Simulation summary

## substitutional Hf at the Si site near the interface between SiO2 and the polar faces of 4H-SiC, 2.5 Å into the amorphous SiO2 from interface 2, the C face, (000-1), of 4H-SiC against SiO2, at a site bonded to 1 C + 3 O
DFT-HSE06 results
remark: one site in one model; includes a wider rearrangement of the stack; its rebonding leaves an atom further out short of a bond; this method missed its lab check; includes rebonding
vertical transition level for charge -1 to -2 above the VBM of 4H-SiC: 3.12 eV
structural relaxation energy after vertical charging, q = -1 to q = -2: 0.59 eV
mass-weighted structural difference between the equilibrium geometries in charge states -1 and -2: 7.8 amu^½ Å

## (001)-oriented anatase TiO2 after surface hydroxylation (4.7 × 10¹⁴ terminal OH groups/cm²), C atom (in C9H21O6Ti; bonded to 2 O and 2 C) of the adsorbed product of the step O-Ti(OiPr)3* + O3 → O-Ti(OiPr)2(OCMe2-OOOH)* (earlier: Ti(OiPr)4 binds at O-H and loses OiPr as iPrOH), coverage = 0.78/nm2
r2SCAN ΔSCF on r2SCAN+rVV10 geometries results
remark: not checked against measurements; the real surface's full reconstruction is left out; the product may have lower forms
core-level C 1s binding-energy shift (relative to C bonded to H, O and 2 C in gaseous Ti(OiPr)4): 1.41 eV

## amorphous HfO2 with a surface fluorine density of 6.7 nm⁻², Al atom (bonded to 2 C and Cl, and to O of the surface) of intact adsorbed AlMe2Cl, coverage = 0.84/nm2
r2SCAN on r2SCAN+rVV10 geometries results
remark: one small patch, and a learned potential made the glass; the surface is metastable, as it has a lower form
Q_Bader of Al (ground state): 2.32 e
Bader charge of Al with the core hole (hole charge included): 2.43 e
core-hole-induced increase in the adsorbate's Bader electron count (overestimates CT): 0.20

## Zr [P63/mmc], Ca on Zr's site
PBEsol on r2SCAN geometries results
remark: not checked against measurements
E_sol(Ca) vs. bulk Ca: 1.00 eV

## gas-phase protolysis Ru(CH2CHCH2)2(cod) + HI → Ru(CH2CHCH2)(cod)I + CH3CHCH2, cod: 1,5-cyclooctadiene
r2SCAN-D4//ωB97X-D3(BJ) results
remark: the same calculation in ωB97M-V missed its lab check on activation energies
enthalpy change at 298 K from the separated reactants to the singlet activated complex of step 2 of 2: 28.1 kJ mol⁻¹

## AlN, Ca_Al–Ge_Al complex, charge -1, spin 1/2, about C1 symmetry, nucleus: Ca with 5 N at 2.19 to 2.96 Å, part of the defect, 3.28 Å from the atom with the most spin
PBEsol on HSE06 geometries results
remark: this charge is never the stable one
⁴³Ca nuclear quadrupole coupling constant: -1.23 MHz
atomic spin population (Voronoi partitioning): 0.002 electrons

## initially bare Ag(111), after adsorbing 13.9 O per nm², removal of one surface atom as Ag(g), 0.86 nm² cell
RPBE//r2SCAN+rVV10 results
remark: not checked against measurements; a rebuilt layer, which a real surface needn't reach; an upper bound
ΔE_removal at the most favorable site found, with any ligands drawn from the surface: 2.08 eV

## Ru segregated to a substitutional site at the Σ5 (310)[001] STGB in fcc Cu, one ruthenium atom for every 0.20 nm² of grain boundary, elongated normal to it at 0 K with transverse dimensions constrained, 40-site bicrystal of least width 3.6 Å, boundaries separated by 12 Å, strain based on the clean bicrystal's length, positive values tensile
RPBE results
normal component of stress at 14.25% extension: 12.9 GPa
normal component of stress at 15% extension: 13.1 GPa